Within DD-PBE0 on HSE06 geometries, C on B's site in h-BN (space group P63/mmc) (at the measured lattice, charge 0, spin 1/2, about C3v symmetry, nucleus: B with 3 N at 1.44 to 1.45 Å, 2.49 Å from the atom with the most spin, mean of 6 alike) is found to have an a_iso(¹¹B) of 1.66 MHz, an A_dip(¹¹B) (A∥ = A_iso + 2A_dip) of 1.70 MHz, an e²qQ/h for ¹¹B of 3.49 MHz and a Voronoi spin population of the atom of 0.032 electrons.